Computed values

## PdAgTl2Cl6 (palladium silver thallium chloride) (Fm-3m, #225), Sn replacing Tl (SnTl), 1 out of 8
r2SCAN+rVV10 results
remark: doubtful
ΔE_sub: 1.02 eV